CrWB2 (space group Amm2), on the lattice of NbWB2 by LDA → average nearest-neighbor distance 2.091 Å, mean distance between the chromium site and the 7 closest atoms 2.350 Å
WC-type MoN, (0001) in-plane biaxial strain of +2.4%, no out-of-plane cell relaxation by r2SCAN → average nearest-neighbor distance 2.209 Å, shortest bond length from N to its first coordination sphere 2.209 Å, longest N bond length in the first coordination shell 2.209 Å
HfSe<sub>2</sub>Te<sub>2</sub>W, ultrathin sheet by PBEsol → average nearest-neighbor distance 2.633 Å, height difference Δz between the highest and lowest atoms 3.527 Å, unit-cell edge length a 3.568 Å, cell parameter along the b axis 6.143 Å, mean distance between the tungsten site and the 6 closest atoms 2.659 Å
Au2In3Sn (space group R3m), +1.5% uniaxial strain along [1-100], other dimensions held by PBEsol → average nearest-neighbor distance 2.842 Å, shortest bond length from In to its first coordination sphere 2.827 Å, longest In bond length in the first coordination shell 2.894 Å
rhombohedral K<sub>2</sub>NbO<sub>6</sub>Ta (space group #160) by LDA (remark: doubtful) → average nearest-neighbor distance 2.071 Å, shortest bond length from K to its first coordination sphere 2.730 Å, longest K bond length in the first coordination shell 2.856 Å
monoclinic As<sub>2</sub>Ga<sub>3</sub>P (space group #9), (010) in-plane biaxial strain of +2.25%, no out-of-plane cell relaxation by r2SCAN → average nearest-neighbor distance 2.424 Å, shortest bond length from P to its first coordination sphere 2.394 Å, longest P bond length in the first coordination shell 2.427 Å
hexagonal C<sub>3</sub>InV<sub>4</sub> (space group #194), (0001) in-plane biaxial strain of +4.5%, no out-of-plane cell relaxation by PBE → average nearest-neighbor distance 2.200 Å, shortest bond length from V to its first coordination sphere 2.033 Å, longest V bond length in the first coordination shell 2.177 Å
monoclinic As<sub>4</sub>I<sub>4</sub>SSe<sub>3</sub> (space group #6), keeping the Sb<sub>4</sub>SSe<sub>3</sub>I<sub>4</sub> lattice by PBE+D3(BJ) → average nearest-neighbor distance 2.601 Å, mean first-shell distance at the As site 2.720 Å